DFT results

compound  space group  method  B_0 [GPa]
SnIn2Br2I2  C2/m  SevenNet-l3i5 (machine-learned potential)  10